Calculated properties

crystal; space group; system; method; distance from Na to its nearest atom (in the bulk, charge -1) [Å]; Löwdin charge of Na (in the bulk, charge -1) [e]
ZnTe; F-43m, No. 216; Na on Zn's site at the Te core of the 30° Shockley partial, 1/6⟨112⟩ Burgers vector, ⟨110⟩ line direction, (111) glide plane, lowest-energy core among those tried, defects 17.3 Å apart along the line; DFT-r2SCAN; 2.87; 0.58